Computed values

BaHfSb2O8 (C2/m) | r2SCAN+D3(BJ)-ATM | electron effective mass m*: 0.47 mₑ
Mg2Cd2Zn2Se3S3 (P1) | r2SCAN+D3(BJ) | electron effective mass m*: 0.18 mₑ